Crystal; Space group; Functional; Remark; Result
Hf₄NbMoC₂N₄; P1; AM05; doubtful: it includes the strain energy of another functional's geometry; ΔE_mix vs. Amm2 Hf₄NbMoN₆ and Amm2 Hf₄NbMoC₆ -9.421 meV atom⁻¹
CuAsO₂; P-1; HSE06+D3(BJ); doubtful: it includes the strain energy of another functional's geometry; E_form -0.76 eV atom⁻¹